Simulation summary

Within B3LYP-D4/C-PCM with 12 explicit outer waters, [Ru(C$_{6}$H$_{15}$NO$_{3}$)(H$_{2}$O)$_{3}$]³⁺ dissolved in water (octahedral, doublet, ligand bound by 2 alcohol OH and 1 amine N, protonated at alcohol O and coordinated alcohol O ×2; ligand, in any protonation state: triethanolamine) is found to have a mean bond length from Ru to the ligand's alcohol OH of 2.002 Å, an average distance from ruthenium to the coordinated amino nitrogen of 2.140 Å, a Ru–water bond distance (avg.) of 2.079 Å, a number of H-bonds donated by the solute to the outer waters of 7 and a number of H-bonds accepted by the solute from the outer waters of 1.